DFT results

CdSr₂I₆ in C2/m, #12
functional: r2SCAN
electron effective mass: 0.43 electron masses